## Pd3Ni [P63/mmc], (0001) face, film 8.8 angstroms in thickness
r²SCAN results
surface energy σ: 1.36 J/m2

## Ti2Mo [I4/mmm], (001) surface, 4.7 Å film
GGA-PBEsol results
surface energy σ: 1.61 J/m2

## Sr2PbSnO6 [P21/c], neutral lead-on-tin antisite, supercell size: 40 atoms
r²SCAN results
mean radial displacement of the defect's first coordination shell (positive outward): 0.077 Å
maximum atomic displacement in the host lattice: 0.106 Å

## L12 AuCu3, substitutional germanium on the gold site, site fraction 1/8
r²SCAN results
cell length a: 3.728 Å
mean distance between the dopant and its 12 nearest neighbours: 2.604 Å
volume change per atom: -0.660 %